{"formula": "orthorhombic Ba₂HfSTe₂Se", "sg": "Immm, orthorhombic", "xc": "r2SCAN meta-GGA", "energy of formation [eV/atom]": -2.0}
{"formula": "tetragonal Ir₅Pd", "sg": "P4/mmm, tetragonal", "xc": "PET-OMat-S (machine-learned potential)", "remark": "without LO-TO splitting", "top optical phonon [cm-1]": 191}
{"formula": "orthorhombic LaSmRh₄Si₄", "sg": "Cmmm, orthorhombic", "case": "(010) biaxial strain, ε = -0.5%", "xc": "PBEsol+DMFT", "mass enhancement of the quasiparticles": 1.041}
{"formula": "monoclinic HfTi₂O₆", "sg": "C2/m, monoclinic", "xc": "mBEEF", "mean electron mass [m_e]": 1.24}
{"formula": "orthorhombic CdSnZn₂Te₄", "sg": "Ama2, orthorhombic", "xc": "SevenNet-l3i5 (machine-learned potential)", "volume [Å³/atom]": 35}
{"formula": "tetragonal YPdAl₅", "sg": "P4/mmm, tetragonal", "xc": "r2SCAN meta-GGA", "lattice constant a [Å]": 4.305, "lattice constant c [Å]": 6.876, "density [g/cm³]": 4.302, "mean distance to the nearest neighbour [Å]": 2.677, "shortest distance from Y to its first shell of neighbours [Å]": 2.978, "longest distance from Y to its first shell of neighbours [Å]": 3.044}
{"formula": "monoclinic Ge₄Se₃Te", "sg": "Pm, monoclinic", "case": "[010] axis strained by +1.6%, remaining dimensions unchanged", "xc": "r²SCAN+rVV10", "calculated smallest direct gap [eV]": 0.968}
{"formula": "monoclinic Rb₃KCu₂As₂", "sg": "Pm, monoclinic", "xc": "DFT (PBEsol)", "mean electron mass [m_e]": 0.28}
{"formula": "tetragonal MnAu₄CuGa₂", "sg": "P4/mmm, tetragonal", "xc": "DFT (PBEsol)", "remark": "not the ground state; doubtful", "lattice constant c [Å]": 5.860}
{"formula": "monoclinic MgCu₂SiS₂TeSe", "sg": "Cc, monoclinic", "xc": "r2SCAN meta-GGA", "volume [Å³/atom]": 22}
{"formula": "orthorhombic Ag₂SbScSe₄", "sg": "Ama2, orthorhombic", "xc": "DFT (PBEsol)", "density [g/cm³]": 5.224, "mean distance to the nearest neighbour [Å]": 2.574, "lattice constant a [Å]": 9.123, "lattice constant b [Å]": 8.183, "lattice constant c [Å]": 11.89, "mean distance from the Sc site to its 4 nearest neighbours [Å]": 2.579}
{"formula": "HfFeAl5", "sg": "P4/mmm", "case": "-1.2% biaxial strain in the (110) plane", "xc": "r2SCAN meta-GGA", "energy relative to the unstrained cell [meV/atom]": 3.828, "mean in-plane stress, positive in tension [GPa]": -3.177}
{"formula": "CoPd5", "sg": "R32", "case": "-3% biaxial strain in the (0001) plane", "xc": "r2SCAN meta-GGA", "volume [Å³/atom]": 14}
{"formula": "tetragonal Ba₄Mg₃Zn", "sg": "P4/mmm, tetragonal", "case": "(001) biaxial strain, ε = +1.2%", "xc": "DFT-LDA", "density of states within about 0.2 eV of the Fermi level [states/eV per atom]": 0.814, "energy relative to the unstrained cell [meV/atom]": 1.066, "mean in-plane stress, positive in tension [GPa]": 0.322}
{"formula": "cubic LiLaNiSi", "sg": "F-43m, cubic", "xc": "MACE-MPA-0 (machine-learned potential)", "remark": "doubtful: the cell is unstable against strain in DFT", "bulk modulus [GPa]": 88}
{"formula": "tetragonal Cu₂ZnGaTe₄", "sg": "I-4, tetragonal", "case": "[100] axis strained by +1%, remaining dimensions unchanged", "xc": "DFT (PBEsol)", "calculated band gap [eV]": 0.0}